First-principles data

Formula  Space group  Case  Theory  Remark  Result
BaCe2ZnS5  I4/mcm  -  PBEsol+SOC  doubtful: the moment doesn't fit the electron count, so bands are partly filled on this k-mesh  maximum site-projected spin moment 0.880 μ_B; largest magnitude of the atomic orbital moment μ_L 0.751 μ_B
BaPbO₂  Pmc2₁  -  vdW-DF-C09  doubtful  average electron effective mass 0.57 m_0
SrMoNiP2  I-4m2  (100) surface, 5.8 Å film  HISS  -  theoretical bandgap energy 0.00 eV
Cu2HgSnSe3Te  Cm  neutral Hg-on-Sn antisite, 32-atom cell  DFT-r2SCAN  -  mean outward relaxation of the nearest neighbours around the defect 0.044 Å; greatest distance moved by any host atom 0.232 Å